First-principles data

Ca4Rh3C5 (space group C2/m) by r²SCAN -> lightness (L*) 68, a* coordinate in CIELAB color space 1, CIELAB b* 0.00, C* 1
tetragonal CuTiGeSi (space group P4/nmm, #129) by r²SCAN -> mean Bader atomic volume of titanium 10.1 Å3, mean Bader atomic volume of copper 12.3 Å3, mean Bader atomic volume of germanium 17.6 Å3, mean Bader atomic volume of silicon 16.7 Å3